Simulation summary

SrNiGeSi₂ (space group No. 107) | DFT (r2SCAN) | average volume per atom 17.7 Å^3/atom